Calculated properties

Task: estimate the HISS result for HfSnS$_2$Se$_2$ (C2/m).
Answer: calculated smallest direct gap 1.627 eV

As measured, InGaO3 (β-Ga2O3 type, C2/m) has a band gap of 3.3 eV (approximate).
Q: What does HSE06 give for indium gallium oxide (InGaO$_3$) (R32)?
A: The calculated smallest direct gap is 3.512 eV.

Task: estimate the HSE06 result for delafossite AgAlO2 (R-3m) (+0.8% biaxial strain in the (10-10) plane) (remark: doubtful: the k-points may have missed a band edge, or a crossing of bands).
Answer: calculated smallest direct gap 4.374 eV

Task: estimate the DD-RSH-CAM result for MgZn2F6 (P-31m).
Answer: calculated smallest direct gap 11.93 eV